r²SCAN + SOC run on ordered Cs0.5Rb0.5CuS [P21/m] finished: valence spin splitting = 0.00 meV, valence spin splitting coefficient α = 0.00 eV Å, conduction spin splitting = 0.00 meV, conduction spin splitting coefficient α = 0.00 eV Å
r²SCAN + SOC run on Hg9As4O16 [R3c] finished: valence spin splitting = 6 meV, conduction spin splitting = 0.00 meV
r²SCAN + SOC run on C8H18N8O4S2 [P21/c] finished: valence spin splitting = 0.00 meV, valence spin splitting coefficient α = 0.00 eV Å, conduction spin splitting = 0.00 meV, conduction spin splitting coefficient α = 0.00 eV Å
r²SCAN + SOC run on ordered NaNbSe0.5S1.5 [P3m1] finished: valence spin splitting = 0.00 meV, conduction spin splitting = 10 meV
r²SCAN + SOC run on C15H11NO [P-1] finished: valence spin splitting = 0.00 meV, valence spin splitting coefficient α = 0.00 eV Å, conduction spin splitting = 0.00 meV, conduction spin splitting coefficient α = 0.00 eV Å
r²SCAN + SOC run on Tl2Te3 (dithallium tritelluride) [Cc] finished: valence spin splitting = 170 meV, conduction spin splitting = 120 meV
r²SCAN + SOC run on CaYbCN2I2 [Cm] finished: valence spin splitting = 43 meV, conduction spin splitting = 5 meV, conduction spin splitting coefficient α = 0.10 eV Å
r²SCAN + SOC run on SnPbIBr3 [Cmcm] finished: valence spin splitting = 0.00 meV, valence spin splitting coefficient α = 0.00 eV Å, conduction spin splitting = 0.00 meV, conduction spin splitting coefficient α = 0.00 eV Å